Task: estimate the HISS result for ordered Mg0.25Hg0.75Se0.25Te0.5S0.25 in #6.
Answer: computed band gap 0.44 eV

Task: estimate the HSE result for PtNi4 in I4/m (-4.5% uniaxial strain along [110]).
Answer: computed band gap 0.00 eV

Task: estimate the DFT-LDA result for HfAu2Zn in #123.
Answer: computed band gap 0.00 eV

Q: What does DFT-LDA give for Ir5Rh in P4/mmm?
A: The computed band gap is 0.00 eV.

In experiments on unstrained HgO (Pnma), the band gap is 2.15 eV (300 K).
Q: What does EV93 give for orthorhombic mercury oxide (+2% (001) biaxial strain, out-of-plane dimension fixed)?
A: The computed band gap is 1.53 eV.

Q: What does revTPSS give for ordered CdS0.25Se0.75 in #6 ((001)-plane biaxial strain: -1.6%)?
A: The computed band gap is 0.85 eV.

Q: What does HSE12s give for AlBNP in P3m1 (+0.75% biaxial strain in the (0001) plane)?
A: The computed band gap is 2.20 eV.

Q: What does DSH give for SrSiSO6 in P312?
A: The computed band gap is 8.48 eV.

Measurements on GeO2 (rutile, P42/mnm) find a band gap of 4.68 eV.
Q: What does GW (G0W0 from r2SCAN) give for germanium oxide in #82?
A: The computed band gap is 6.79 eV.

Task: estimate the HISS+SOC result for Mg2HgSSe2 in #156.
Answer: computed band gap 1.82 eV

Task: estimate the HSE result for ordered In0.2Al0.8As0.2Sb0.8 in #160 (under uniaxial strain of +1.5% in the [11-20] direction).
Answer: computed band gap 0.46 eV

Q: What does LDA (VWN) give for HfBe2 in #191?
A: The computed band gap is 0.00 eV.